Simulation summary

wurtzite AlN, Mn interstitial by r²SCAN -> Bader charge of the Mn atom (defect charge +4) 1.48 e, Bader charge of the Mn atom (defect charge +3) 1.17 e, Bader charge of the Mn atom (defect charge +1) 0.34 e, Bader charge of the Mn atom (defect charge -1) -0.76 e
monoclinic Ga2O3, Mn interstitial by r²SCAN -> Bader charge of the Mn atom (defect charge +4) 2.02 e, Bader charge of the Mn atom (defect charge +2) 1.42 e, Bader charge of the Mn atom (defect charge +1) 1.21 e
h-BN, substitutional Mn impurity at the B site by r2SCAN+rVV10 -> Bader charge of the Mn atom (defect charge +1) 1.62 e, Bader charge of the Mn atom (defect charge 0) 1.49 e, Bader charge of the Mn atom (defect charge -1) 1.30 e, Bader charge of the Mn atom (defect charge -2) 1.18 e
beta-Si3N4, substitutional Mn impurity at the Si site by r²SCAN -> Bader charge of the Mn atom (defect charge +1) 1.73 e, Bader charge of the Mn atom (defect charge 0) 1.69 e, Bader charge of the Mn atom (defect charge -1) 1.58 e, Bader charge of the Mn atom (defect charge -2) 1.36 e
beta-SiC, Mn interstitial by r²SCAN -> Bader charge of the Mn atom (defect charge +2) 0.87 e, Bader charge of the Mn atom (defect charge +1) 0.02 e
rutile SnO2 in P42/mnm, interstitial Mn by r²SCAN -> Bader charge of the Mn atom (defect charge +4) 1.95 e, Bader charge of the Mn atom (defect charge +3) 1.75 e, Bader charge of the Mn atom (defect charge +2) 1.47 e
2H-WSe2, substitutional Mn impurity at the W site by r2SCAN+rVV10 -> Bader charge of the Mn atom (defect charge 0) 0.93 e, Bader charge of the Mn atom (defect charge -1) 0.95 e, Bader charge of the Mn atom (defect charge -2) 1.01 e
wurtzite ZnO in P6_3mc, Mn interstitial by r²SCAN -> Bader charge of the Mn atom (defect charge +4) 1.87 e, Bader charge of the Mn atom (defect charge +3) 1.68 e, Bader charge of the Mn atom (defect charge +2) 1.39 e
zinc-blende GaAs in F-43m, Mn interstitial by r²SCAN -> Bader charge of the Mn atom (defect charge +2) 0.94 e, Bader charge of the Mn atom (defect charge +1) 0.73 e